First-principles data

We ran DFT-HSE06 on CaGa<sub>4</sub>O<sub>7</sub> (space group C2/c) and found that its calculated smallest direct band-gap energy E<sub>g</sub>,dir is 4.45 eV, its calculated band gap including spin-orbit coupling is 4.45 eV, its D<sub>calc</sub> is 4.38 g/cc and its energy relative to competing phases is -21 meV atom⁻¹.
When NiVO<sub>4</sub> (space group C2/c) (temperature: 300) is calculated with DFT-r2SCAN (remark: without scattering by spins), the highest principal lattice thermal conductivity (LTC) at 300 K from an r2SCAN phonon BTE calculation is 15.20 W/(m·K), the average lattice thermal conductivity κ<sub>L</sub> at 300 K without isotope scattering (Boltzmann transport equation, r2SCAN) is 11.85 W/(m·K), the κ<sub>L</sub> along a at 300 K (BTE, r2SCAN) is 14.17 W/(m·K), the b-axis κ<sub>l</sub> at T = 300 K obtained by solving the BTE with the r²SCAN functional is 11.39 W/(m·K) and the c-axis κ<sub>lat</sub> at 300 K from first-principles Boltzmann transport (r²SCAN) is 9.48 W/(m·K).
We ran Eliashberg theory (on r2SCAN's linear response, with PBEsol's spin-orbit correction) on In<sub>3</sub>SbTe<sub>2</sub> (space group Immm) and found that its λ<sub>ep</sub>⟨(ħω)²⟩ in r²SCAN, including any correction for spin–orbit coupling is 51 meV² and its Allen-Dynes logarithmic average frequency ω<sub>ln</sub> (r2SCAN, any SOC correction included) is 9.6 meV.
We ran G₀W₀@r2SCAN (with r2SCAN's spin-orbit coupling added) on Bi<sub>3</sub>B<sub>5</sub>O<sub>12</sub> (space group Pnma) and found that its calculated lowest direct energy gap at the G0W0 level including spin–orbit interaction is 5.21 eV and its lowest direct bandgap relative to the fundamental bandgap (one-shot GW with spin-orbit interaction) is 0.07 eV.
When MgCr<sub>2</sub>Nb<sub>2</sub>S<sub>8</sub> (110) (space group Imm2) is calculated with DFT-r2SCAN, the ionization energy is 5.52 eV.
We ran r2SCAN+rVV10 on NaInSn<sub>2</sub> (space group P2<sub>1</sub>2<sub>1</sub>2<sub>1</sub>) and found that its D<sub>calc</sub> is 5.28 g/cc, its energy relative to competing phases is 5 meV atom⁻¹ and its cohesion energy is 2.89 eV per atom.
When Sc<sub>2</sub>SBr<sub>2</sub> (space group R-3m) is calculated with r2SCAN, with a whole hole, the S K-edge XANES first-peak cross section (full core hole) is 0.124 Mb, the position of the lowest-energy peak in the sulfur K-edge X-ray absorption spectrum calculated with a full 1s core hole is 2472.86 eV, the S K-edge energy at the first inflection point (full core hole) is 2472.2 eV and the energy of the strongest S K-edge peak (full core hole) is 2478.9 eV.
We ran DFT-r2SCAN on LaTl<sub>2</sub>In (space group P4/mmm) and found that its enthalpy of formation is -0.47 eV per atom.